Calculated properties

## bond scission in SiHI* yielding SiI* + H* on Si-terminated TiSi(210) (axes chosen so that b < c < a)
RPBE//rev-vdW-DF2 results
forward activation barrier from the adsorbed reactant: 0.44 eV

## the reaction CH3N* → CH2N* + H* on Si-terminated HfSi(210) (axes b < c < a)
RPBE//rev-vdW-DF2 results
forward activation barrier from the adsorbed reactant: 1.08 eV

## the reaction cyclo[CH(O)CHCHCHCH]* → CHCHCHCHCHO* on Cu(111)
RPBE//rev-vdW-DF2 results
forward activation barrier from the adsorbed reactant: 0.76 eV

## PH2(ads) → PH(ads) + H(ads) on NiSi(010) (Ni/Si termination, b < a < c)
rev-vdW-DF2 results
remark: this method missed its lab check
forward activation barrier from the adsorbed reactant: 0.17 eV

## CHNH(ads) → CNH(ads) + H(ads) on the Ru(10-11) surface
r²SCAN+rVV10//rev-vdW-DF2 results
remark: the same calculation in rev-vdW-DF2 missed its lab check
forward activation barrier from the adsorbed reactant: 0.67 eV

## dissociation of adsorbed AlHI2 into adsorbed AlHI and I on the Al/Ir-terminated IrAl(110) surface
rev-vdW-DF2 results
remark: this method missed its lab check; a bond is so stretched that an adsorbate may be little more than its pieces; the barrier may be too low, as DFT didn't follow the whole path
forward activation barrier from the adsorbed reactant: 0.24 eV

## the reaction CH2C* → CHC* + H* on Si-terminated CoSi2(111)
rev-vdW-DF2 results
remark: this method missed its lab check
forward activation barrier from the adsorbed reactant: 1.04 eV

## the reaction Hf(NH)I2* → HfNI2* + H* on Hf/N-terminated HfN(100)
RPBE//rev-vdW-DF2 results
remark: the program warned about an electronic state; the barrier may be too low, as DFT didn't follow the whole path
forward activation barrier from the adsorbed reactant: 1.01 eV